Computed values

We ran r²SCAN + spin-orbit coupling on monoclinic SrBiGaO5 (C2/c) and found that its intrinsic thermopower along the most conductive direction at 900 K is -731 μV K⁻¹, its Seebeck coefficient S of the undoped material at 900 K along the axis of second-highest conductivity is -884 μV K⁻¹ and its zero-doping Seebeck coefficient at 900 K in the third most conductive principal direction is -776 μV K⁻¹.
When monoclinic Ga3AsS3 (Cm) is calculated with HSE06 + spin-orbit coupling, the 900 K thermoelectric power (TEP) without doping is -480 μV K⁻¹.